Calculated properties

Ag₂PdP₂O₇ (C2/c, #15) | r2SCAN | electron m* (∥ c) 1.2 m_e | conduction-band effective mass along b 2.9 m_e | effective electron mass along a* 14 m_e
C₂₀H₁₃Cl₂N₃ (P-1, #2) | r2SCAN+rVV10 | electron effective mass along a direction 17° from [1−11] 3.2 m_e | electron effective mass along a direction 30° from [110] 6.5 m_e | electron effective mass along a direction 9° from [1−1−1] 20 m_e
AcBr2F (R3m) | r2SCAN+rVV10 | in-plane electron effective mass m*_ab 0.64 m_e | electron m* (∥ c) 1.4 m_e
LaCrWO6 (P-31c) | r2SCAN+U | in-plane electron effective mass m*_ab 6.3 m_e | electron m* (∥ c) 2.9 m_e
TmWO₄Cl (P-1, #2) | r2SCAN | electron effective mass along a direction 22° from [1−1−1] 1.2 m_e | electron effective mass along a direction 23° from [1−11] 1.8 m_e | electron effective mass m_e* at 25° from a 2.5 m_e
Mn(PO₄)F (P-1, #2) | r2SCAN+U | electron effective mass along a direction 2° from [111] 0.64 m_e | electron effective mass along a direction 15° from [10−1] 13 m_e | electron effective mass along a direction 19° from [1−10] 27 m_e
K₂As (R-3m, #166) | r2SCAN+rVV10 | in-plane electron effective mass m*_ab 0.22 m_e | electron m* (∥ c) 0.44 m_e
AlSiPS (P3m1, #156) | r2SCAN+rVV10 | in-plane electron effective mass m*_ab 0.63 m_e | electron m* (∥ c) 0.47 m_e
Fr₄CoO₄ (C2/m, #12) | r2SCAN+U+rVV10 | conduction-band effective mass along b 31 m_e | effective electron mass at 3° to the c direction 34 m_e
C₁₁H₁₂N₂O₉ (P-1, #2) | r2SCAN+rVV10 | electron effective mass along a direction 8° from [110] 6.5 m_e | electron effective mass at 26° from the normal to the bc plane 23 m_e
Cs₂UBr₅Cl (I4mm, #107) | r2SCAN+U | in-plane electron effective mass m*_ab 12 m_e | electron m* (∥ c) 8.3 m_e
NaAg₂PO₄ (I-42m, #121) | r2SCAN | in-plane electron effective mass m*_ab 0.39 m_e | electron m* (∥ c) 0.56 m_e